DFT results

A S–F defect pair (S$_\text{O}$–F$_\text{O}$) in m-hafnium oxide (minimum-energy configuration at every charge state) was studied in DD-r²SCAN (remark: not checked against measurements), where its lowest principal value of the force dipole tensor at defect charge q = -1, Fermi level at the top of the valence band (positive when it dilates the crystal) equals 8.0 eV, its intermediate principal double-force moment of the defect (elastic dipole, positive = expansive), charge -1, Fermi level at the top of the valence band equals 18.2 eV and its largest eigenvalue of the defect force-dipole tensor at charge -1, with the Fermi level at the valence band edge (positive when the defect expands the lattice) equals 23.9 eV. Within r²SCAN+rVV10, an amorphous Si$_{3}$N$_{4}$ model with F and NH, rearranged, after 6.9 HF per square nanometre have adsorbed (cell area 1.16 nm²) (remark: a rebuilt layer, which a real surface needn't reach; one patch of a glass that a learned potential made) is found to have a change in the vacuum level from the unmodified surface, with potentials aligned deep in the slab of -0.17 eV. Within HISS, C on Si's site next to interstitial Cr in diamond cubic Si (space group Fd-3m) (net spin 5 μB at charge +1 and 4 μB at charge 0, in a metastable form at charge 0) (remark: the pair isn't bound at some charges; a lower electronic state isn't ruled out; such values missed their lab check) is found to have an energy released on relaxing charge state +1 from the equilibrium geometry of charge state 0 to its own of 0.05 eV, an electron–phonon coupling strength (Huang–Rhys factor) in charge state +1, from the geometry of charge state 0 of 2.0, a 1D effective phonon energy ħΩ, charge +1, +1/0 CCD of 26 meV, an energy released on relaxing charge state 0 from the equilibrium geometry of charge state +1 to its own of 0.03 eV, an electron–phonon coupling strength (Huang–Rhys factor) in charge state 0, from the geometry of charge state +1 of 1.5 and a 1D effective phonon energy ħΩ, charge 0, +1/0 CCD of 21 meV. A freestanding 1.76 nm (100) film of tantalum nitride (space group Fm$\bar{3}$m, #225) (8-layer slab) was studied in PBEsol on rescaled r²SCAN geometries (remark: not checked against measurements), where its formation energy per atom relative to the parent bulk crystal at 0 K equals 0.066 eV per atom and its excess energy normalized by the nominal surface area at 0 K equals 0.88 J m-2. Within ωB97M-V/SMD//B3LYP-D4, the Ge(SiH$_{3}$)F$_{2}$-SiH$_{3}$ + HO$_{2}$⁻ reaction in aqueous solution (Ge–Si bond oxidation, SiGe cluster model) (3 extra explicit H2O, [etchant] = 1 M, multistep oxidation pathway) (remark: this method missed its lab check; the change with temperature is unreliable; rough, as its top isn't a saddle; ωB97M-V's barriers for Ge and SiGe are far above those from measured etch rates) is found to have a ΔG‡(80 °C, largest rise from reactants or any earlier minimum, incl. off-path) of 53.3 kJ mol⁻¹ and a log10(k$_{Eyring}$/s⁻¹) per bond at 80 °C with 1 mol/L etchant of 5.0. interstitial hydrogen in amorphous indium tin zinc oxide (In:Sn:Zn = 1:1:1) (Δμ = 0 relative to ½H$_{2}$, E$_{F}$ = CBM, sample 6 with 150 atoms) was studied in DFT (r2SCAN) (remark: a learned potential made the glass; not checked against measurements; the trap may ionise in a larger cell), where its formation energy at the energetically preferred site for a hydroxyl beside a pair of trapped electrons, net charge -1 equals 0.34 eV. B1-phase GaN with Zn occupying 16.7% and Ge occupying 16.7% of cation sites (fully relaxed, single Ga$_{32}$Zn$_{8}$Ge$_{8}$N$_{48}$ SQS) was studied in HSE06 on r²SCAN+rVV10 geometries (remark: the same calculation in r2SCAN+rVV10 missed its lab check), where its ΔE vs. wurtzite (B4) equals 865.6 meV per formula unit. Within LAK on r²SCAN geometries, an In atom (bonded to 5 O; 2.90 Å from the defect) at interstitial H (charge -1; as H on metal; nearest metals Zn at 1.6 Å, Zn at 1.7 Å, In at 2.9 Å, In at 2.9 Å and Zn at 3.0 Å) in amorphous phase of In-Ga-Zn-O with 1:1:4 cation stoichiometry (remark: such values missed their lab check, which had only other elements; a learned potential made the glass; usually not the lowest form at this charge) is found to have a ¹¹⁵In nuclear quadrupole coupling constant (C_Q) of 198 MHz. An interstitial Fe atom (Fe$_\text{i}$) in Zn$_{4}$SeS$_{3}$ (space group P$\bar{4}$3m, #215) (ordered phase of the alloy) was studied in hybrid DFT (HSE06) (remark: a lower state may be missing; this method missed its lab check), where its highest stable charge q equals 2 e and its lowest charge state that is stable equals 0.00 e. An S atom (in C2H6S; bonded to H and C, and to Zn of the surface; donating an H bond to S) of reacted EtSH (bonded to the surface, from which H2S came loose) on zinc-blende ZnS(110) at 1 ML H$_{2}$S (one per top Zn), a third of it split into SH and H (adsorbed at a surface density of 0.82 × 10¹⁴ per cm²) was studied in r²SCAN ΔSCF on r²SCAN+rVV10 geometries (remark: not checked against measurements; the surface is metastable, as it has a lower form; other products may be lower), where its S 2p3/2 binding energy shift vs. S bound to H and C in gaseous EtSH equals -0.89 eV, its initial-state part of the S 2p3/2 shift (relative to S bonded to H and C in gaseous EtSH) equals 1.17 eV and its final-state (screening) part of the S 2p3/2 shift (relative to S bonded to H and C in gaseous EtSH) equals -2.06 eV. an unsupported (100) nanosheet comprising 6 cationic layers of orthorhombic Pca21-HfO$_{2}$ (polar axis: c, supercell: 1×2 (51 Å²), surfaces: bare, defects per supercell: 1 Ca_Hf + 1 V_O, dopant position: second cation layer) was studied in one-shot HSE06 on r²SCAN+rVV10 orbitals and geometries (remark: not checked against measurements; includes a move of the O vacancy to the surface; the k-mesh can miss a band edge), where its IE (dopant-side face) equals 8.29 eV, its IE (face away from the dopants) equals 8.45 eV, its electron affinity (EA) at the face closest to the dopants equals 2.73 eV, its electron affinity (EA) at the face farther from the dopants equals 2.89 eV and its theoretical bandgap energy (counting any surface states) equals 5.56 eV. Within TASK, a vacancy on the C site near the SiO$_{2}$-on-4H-SiC(1$\bar{1}$00) interface (on the 4H-SiC side, 3.7 Å from interface 1, site with 4 Si nearest neighbors) (remark: one site in one model; shallow levels aren't counted) is found to have a thermodynamically stable charge state with E$_{F}$ at the 4H-SiC valence band maximum of 2 e and a most stable charge state when E$_{F}$ lies at the CBM of 4H-SiC of -2 e. Within HSE06 on r²SCAN+rVV10 geometries, P42/nmc-phase HfO$_{2}$ whose cation sites are 6.25% Ba and whose O sites are 3.12% vacant, the vacancies compensating the dopant (+2% biaxial strain relative to the polar phase's (111) plane, lowest-energy orientation for this phase, one Hf$_{30}$Ba$_{2}$O$_{62}$ SQS cell) (remark: the same calculation in r2SCAN+rVV10 missed its lab check; the tetragonal cell is distorted, and is tetragonal only on average) is found to have a total energy relative to the ferroelectric orthorhombic (Pca2_1) film of 3.1 meV per formula unit. Within rev-vdW-DF2, HCOOH* dissociation to CHOH* and O* on the Ir(211) surface with 1.6 preadsorbed EtCp ligands per nm² (A = 1.82 nm²) is found to have an oxygen-carbon distance in the activated complex (bond being broken) of 1.99 Å, a rigid-slab imaginary frequency at the first-order saddle point, given as a positive number of 377 cm^-1, a net Bader charge of the adsorbate at the transition state of -0.58 e and a ΔE$_{ZPE}$‡ for the forward reaction of -0.04 eV. CNH on the (001) face of Al/Cu-terminated η2-CuAl in the b < c < a setting was studied in rev-vdW-DF2, where its shortest C–Al bond length between adsorbate and surface equals 1.94 Å, its shortest C–Cu bond length between adsorbate and surface equals 1.97 Å, its shortest N–Al bond length between adsorbate and surface equals 2.00 Å, its C–N bond distance in the adsorbate equals 1.47 Å and its N–H bond distance in the adsorbate equals 1.03 Å. Within rev-vdW-DF2, SiHCl2 adsorbed on Si-terminated tetragonal WSi2(112) precovered with 8.0 Cl per nm² (1.24 nm² cell) (remark: the surface itself rearranges; the layer rearranges into a lower form than its reference; the layer has a lower arrangement that the search missed; may include a further rebuilding of the surface) is found to have a net QTAIM charge on the adsorbate of -0.02 e, an adsorption-induced work function change of 0.19 eV and a highest unscaled harmonic adsorbate frequency ω$_{max}$ of 2203 cm^-1. Within HSE06 on r²SCAN+rVV10 geometries, Al-doped wurtzite Zn$_{0.67}$Mg$_{0.33}$O with Al on 12.5% of cation sites and charge-compensating vacancies on 6.25% of cation sites (stress-free, single Zn$_{23}$Mg$_{16}$Al$_{6}$O$_{48}$ special quasirandom structure, collective polarization reversal through the hexagonal-BN-like intermediate) (remark: not checked against measurements) is found to have a polarization switching barrier of 37.1 meV per formula unit. Within r²SCAN molecular dynamics, one impact of a neutral 25 eV Ar atom on α-quartz SiO$_{2}$(0001) with a geminal silanol density of 9.7 nm⁻² (perpendicular impact aimed 1.53 Å off the topmost O and 1.77 Å off H 0.1 Å under the top, slab held at 0 K, depths counted downward from the highest host atom, negative above it) (remark: the total energy wasn't well conserved; one trajectory, not a mean) is found to have a change in potential energy ΔU at t = 289.4 fs of 8.37 eV and a change in potential energy ΔU at t = 329.9 fs of 7.23 eV. Sr adatom on free-standing 1L 1H-MoSe$_{2}$ with one V_Mo point defect was studied in RPBE on r²SCAN+rVV10 geometries (remark: the same calculation in r2SCAN+rVV10 missed its lab check), where its depth of the deepest binding site below the free-atom energy (positive if bound) equals 3.61 eV, its saddle-point energy for passing through, measured from the free-atom limit equals -2.20 eV, its energy of the most strongly bound site measured from the adatom state on the pristine sheet equals -3.20 eV and its energy relative to an adatom on the pristine sheet at the transition state for passing through equals -1.79 eV. Si on O's site in wurtzite ZnO (space group P63mc) (in the growth that favours it most, with chemical potentials relative to the elements of -2.73 eV for Si and -3.28 eV for O) was studied in r²SCAN with HSE06 band edges (remark: an unsure finite-size correction; not checked against measurements), where its formation energy E$_{f}$ of the defect with charge +6 for a Fermi level at the top of the valence band equals -3.63 eV, its formation energy E$_{f}$ of the defect with charge +5 for a Fermi level at the top of the valence band equals -2.70 eV, its formation energy E$_{f}$ of the defect with charge +4 for a Fermi level at the top of the valence band equals -2.77 eV and its formation energy for E$_{F}$ in the middle of the band gap equals 2.31 eV. Within HSE06 on r²SCAN geometries, V interstitial in a-Si$_{3}$N$_{4}$ (mean over the most stable site of each cell) (remark: not checked against measurements; a learned potential made the glass; the guest binds to a flaw of the glass in some cells; charge or spin leaves the guest in some cells; inside a band) is found to have a transition level (4+/3+) above E$_{v}$ of -0.53 eV. Within HSE06 on r²SCAN geometries, an O atom (bonded to 3 In and 1 Ga; 2.97 Å from the defect) at an O vacancy (charge 0; the missing O was bonded to 2 In and 1 Ga; nearest metals In at 1.9 Å, In at 2.1 Å, Ga at 2.1 Å, In at 3.4 Å and In at 3.5 Å) in indium gallium oxide (amorphous, 3 In per 1 Ga) (remark: such values missed their lab check; a learned potential made the glass; it may ionize in a larger cell) is found to have a ¹⁷O quadrupolar coupling constant C_Q of -3.04 MHz. An O atom (bonded to 3 Ga; 2.83 Å from the defect) at an O vacancy holding one H (charge +1; as H on metal; the missing O was bonded to 3 Ga; nearest metals Ga at 1.7 Å, Ga at 2.1 Å, Ga at 2.3 Å, Ga at 3.3 Å and Ga at 3.3 Å) in amorphous Ga2O3 was studied in DFT (r2SCAN) (remark: not checked against measurements; a learned potential made the glass; without the cell's charged background, about 0.2 eV higher per unit of positive charge; with the core hole its sign may differ), where its O 1s binding energy shift without final-state effects, relative to the O average in the defect-free film equals 0.05 eV and its ΔE$_{B}$(O 1s, initial state) with respect to the same site in the defect-free cell equals -0.29 eV. An O atom (bonded to 1 Ga and 2 Zn at 1.81 to 1.95 Å) in gallium zinc oxide (amorphous, 1 Ga per 5 Zn) (pristine, quenched model 6) was studied in r²SCAN with semicore states (remark: such values missed their lab check; a learned potential made the glass), where its ¹⁷O quadrupolar coupling constant C_Q equals 4.63 MHz.